When the reaction Ru(dmbd)(CO)3(g) + 1/2 (CH3)3CNH2(g) → Ru(s) + 3/2 dmbd(g) + 3/2 CO2(g) + 1/2 HCN(g) (dmbd: 2,3-dimethylbutadiene) is calculated with RPBE//rev-vdW-DF2 (remark: this method missed its lab check, putting depositions too far uphill), the ΔE<sub>el</sub> for the reaction is 0.54 eV, the Gibbs free energy of reaction at 200 °C and 1 bar partial pressure of each gas is -0.83 eV, the Gibbs free energy of reaction at 300 °C and 1 bar partial pressure of each gas is -1.10 eV and the Gibbs free energy of reaction at 400 °C and 1 bar partial pressure of each gas is -1.36 eV.
When the reaction MoOCl4(g) + 3 SiH4(g) → Mo(s) + 2 SiCl2(g) + SiH3OH(g) + 4 H2(g) is calculated with r²SCAN+rVV10//rev-vdW-DF2 (remark: this method missed its lab check, putting depositions too far uphill), the ΔE<sub>el</sub> for the reaction is 0.18 eV, the Gibbs free energy of reaction at 200 °C and 1 bar partial pressure of each gas is -1.89 eV, the Gibbs free energy of reaction at 300 °C and 1 bar partial pressure of each gas is -2.30 eV and the Gibbs free energy of reaction at 400 °C and 1 bar partial pressure of each gas is -2.72 eV.